DFT results

CaNPd3 (Pm-3m, cubic), (211) facet / r²SCAN / specific surface energy 1.13 J/m^2